Simulation summary

| crystal | space group | theory | result |
|---|---|---|---|
| tetragonal NaO4Os | I41/a | DFT (r2SCAN) | SOC-corrected cohesive energy 4.72 eV per atom |
| Au2SeCl6 | C2/c | r2SCAN+rVV10 | volume 25.9 A^3/atom |
| rhombohedral Mg2S8Sc3Ti | R-3m | r2SCAN shifted to the HSE06 gap | calculated E_onset − E_g 0.37 eV; E_onset (direct absorption, α = 10/μm) 2.14 eV; α at 589 nm (direct transitions only) 3.3 per μm; ideal solar cell efficiency for a 0.5 μm thick absorber with direct absorption only 12.9 % |
| monoclinic C10H18P2Sn | C2/c | r2SCAN+rVV10 | 5s-projected electron count per Sn site in the occupied bands 1.8; tin 5s band centre (filled states only, valence band top at zero) -4.58 eV; 5p-projected electron count per Sn site in the occupied bands 1.8; tin 5p band centre (filled states only, valence band top at zero) -1.37 eV; 2p-projected electron count per C site in the occupied bands 3.3; carbon 2p band centre (filled states only, valence band top at zero) -5.17 eV |
| L12 Mn3Ge | Pm-3m | DFT (r2SCAN) | 3d-projected electron count per Mn site in the occupied bands 5.7; DOS-weighted average of E − E_F over occupied Mn 3d states -2.69 eV; 4s-projected electron count per Ge site in the occupied bands 1.5; DOS-weighted average of E − E_F over occupied Ge 4s states -9.57 eV; 4p-projected electron count per Ge site in the occupied bands 3.4; DOS-weighted average of E − E_F over occupied Ge 4p states -3.97 eV |
| PdPt6Ag | Amm2 | DFT (r2SCAN) | unscreened free-carrier plasma energy ħω_p 5.03 eV; lowest principal unscreened plasma frequency 4.56 eV; −ε′/ε″ (633 nm) 0.94; percentage of solar radiation absorbed by an opaque slab 24 %; T_lum (film thickness 10 nm) 23 %; spectral width of the hyperbolic regime 0.00 eV |
| monoclinic Mn3RuSc2 | C2/m | r2SCAN+SOC | magnetic anisotropy constant K 0.59 MJ/m³; magnetic anisotropy energy (MAE) 0.12 meV per magnetic atom; μ₀H_a 5.0 T; magnetic hardness parameter 2.90; theoretical (BH)_max 18 kJ/m³; magnetic polarization J (spin only) 0.30 T |
| La6SiSe3S2 | C2/m | r2SCAN+rVV10 | free-carrier plasma frequency 3.35 eV; RMS Fermi velocity 5.27 ×10⁵ m/s; ρ_0λ product 24.4 ×10⁻¹⁶ Ω m²; plasma frequency along the direction where it is lowest 2.90 eV; maximum plasma frequency 3.71 eV; product of resistivity and electron mean free path along the most favourable axis 20.6 ×10⁻¹⁶ Ω m² |
| triclinic Cl6FeSnTl2 | P-1 | r2SCAN+U+rVV10 | tin 5s band centre (filled states only, valence band top at zero) -4.63 eV; 5p-projected electron count per Sn site in the occupied bands 1.3; 3p-projected electron count per Cl site in the occupied bands 5.5; chlorine 3p band centre (filled states only, valence band top at zero) -2.84 eV |
| cubic BaO24Sr7Ti8 | Pm-3m | DFT (r2SCAN) | volume 12.0 A^3/atom |
| Y12Ni6Sb | Im-3 | DFT (r2SCAN) | bulk modulus B 60 GPa |
| Y2NiPt3Ge4 | P-4m2 | DFT (r2SCAN) | CIE 1976 lightness 75; a* (CIELAB colour) 8; b* coordinate in CIELAB colour space 5; C* 10 |
| C7H12N2O6 | P21 | r2SCAN+rVV10 | energy offset between the first and second valence bands 0.00 eV |
| orthorhombic CMgN2 | Pnma | DFT (r2SCAN) | elastic constant C11 179 GPa; elastic constant C12 43.5 GPa; elastic constant C13 52.9 GPa; elastic constant C22 159 GPa; elastic constant C23 49.5 GPa; elastic constant C33 179 GPa |
| tetragonal Ag2CaLa2 | P4/mbm | DFT (r2SCAN) | avg. Bader vol. (Ca) 19.7 Å^3; avg. Bader vol. (La) 28.9 Å^3; avg. Bader vol. (Ag) 35.8 Å^3 |
| tetragonal Li2PSe4Tl | I-42m | r2SCAN+rVV10 | effective mass of holes in the a–b plane 0.41 mₑ; hole effective mass along the c axis 0.95 mₑ |